Computed values

PBEsol run on rhombohedral CdZnSeTe in R3m, Cd_Te× defect, 28-atom cell finished: average nearest-neighbor outward relaxation at the defect site = 0.050 Å, maximum atomic displacement in the host lattice = 0.113 Å
LDA run on SnGeO4 in P2/c, H substituting for O (next to 1 Ge and 2 Sn), 1 in 16 (remark: doubtful: it includes the strain energy of another functional's geometry) finished: substitutional energy = 4.4 eV
r²SCAN run on CoRu, (001)-cut slab, about 12 Å thick finished: D(E) averaged from about 0.2 eV below to about 0.2 eV above EF = 1.258 states/eV per atom, spin polarization around the Fermi energy = -7.20 %, highest spin moment of any atom = 1.852 μB
PBEsol run on orthorhombic Rb2Pt3S4 in Fmmm finished: theoretical largest energy gap near the Fermi level = 1.330 eV, theoretical ε(lowest unoccupied) − ε(highest occupied) = 1.330 eV
LDA run on monoclinic ZrWAl6 in C2/m, Sn_Al defect (next to 8 Al, 2 W and 2 Zr), under +1% of biaxial strain in the (001) plane ({101} on the underlying tetragonal axes), 8.33% Sn finished: D(E) averaged from about 0.4 eV below to about 0.4 eV above EF = 0.283 states/eV per atom
AM05 run on monoclinic Mg2ZnO3 in P2/m, Li_Zn defect, 1 in 8 (remark: doubtful: it includes the strain energy of another functional's geometry) finished: substitutional energy = 0.3 eV
rSCAN run on ZrSn2Se5S, two-dimensional crystal finished: ionisation energy = 6.4 eV
PBEsol run on tetragonal Ag2ZnO4 in I4_1/amd, Ag_Zn× defect, 28-atom cell finished: average nearest-neighbor outward relaxation at the defect site = 0.155 Å, maximum atomic displacement in the host lattice = 0.158 Å
PBE run on NbSSe in R3m (remark: doubtful: it includes the strain energy of another functional's geometry) finished: enthalpy of formation = -0.9 eV per atom
PBE run on trigonal PtCuAl3 in P3m1, Al_Pt× defect, 30-atom cell finished: average nearest-neighbor outward relaxation at the defect site = 0.035 Å, maximum atomic displacement in the host lattice = 0.206 Å
PBE run on orthorhombic CaMnO3, N_O defect (5-fold site), 8.33% N (remark: not the ground state) finished: lattice constant a = 5.390 Å, cell parameter along the b axis = 7.479 Å, c lattice constant = 5.326 Å, average distance from the dopant site to its 2 nearest neighbors = 1.824 Å, relative change in volume per atom = 1.007 %
r²SCAN+rVV10 run on rhombohedral BaCO3(11-20) surface in R3m, 10.8 Å film (remark: doubtful: it includes the strain energy of another functional's geometry) finished: surface energy γ = 0.6 J/m^2
LDA run on trigonal Mo2SeTe3 in P3m1, Fe_Mo defect (next to 6 Te), under -2.25% of biaxial strain in the (0001) plane, 1 in 8 finished: highest spin moment of any atom = 1.724 μB
PBEsol run on triclinic RbAuI2Br in P-1 finished: crystallographic density Dx = 5.535 g/cc, avg. NN distance rNN = 2.770 Å, cell parameter along the b axis = 7.613 Å
rVV10 run on monoclinic SnPbGe2Se4 in Pm (remark: doubtful: the cell and its end members may not have kept one structure) finished: mixing energy relative to SnGeSe2 and PbGeSe2 in the P21/m structure = 10.59 meV atom⁻¹
LDA run on HfTi4Se10 in P-3m1, Sb substituting for Se (site 4 of 5), 10% Sb finished: D(E) averaged from about 0.4 eV below to about 0.4 eV above EF = 0.371 states/eV per atom
AM05 run on rhombohedral Li2TaNbS6 in R3 finished: theoretical band-gap energy = 1.0 eV
PBEsol run on rhombohedral GaInPSb(11-20) surface in R3m, 6.4 Å film finished: surface energy γ = 0.6 J/m^2
PBE run on orthorhombic CaCdZn in Ima2, Au_Cd defect, 25% Au finished: D(E) averaged from about 0.4 eV below to about 0.4 eV above EF = 0.560 states/eV per atom
PBE+D3(BJ) run on Ge2SiN4 in I-42d, neutral Ge-on-Si antisite, 28-atom cell, from the pure elements (remark: doubtful: it includes the strain energy of another functional's geometry) finished: energy of formation = 2.6 eV
PBE+D3(BJ) run on zinc-blende InAs in F-43m (remark: doubtful) finished: maximum zone-centre vibrational frequency of the computational cell = 212.9 1/cm
optB88-vdW run on tetragonal Bi2O2Se(1 0 1) surface in I4/mmm, 7.4 Å film finished: ionisation energy = 4.9 eV; vs expt.: Bi2O2Se (I4/mmm): ionisation energy 5.1 eV (n-type, valence band level)
MACE-MPA-0+D3(BJ) (machine-learned potential) run on trigonal MgCdZnO3(11-20) surface in P3m1, 5.0 Å film finished: surface energy γ = 1.2 J/m^2
PBE run on LiCuH2 in I-42d, (110) surface, 7.5 Å film finished: ionisation energy = 4.2 eV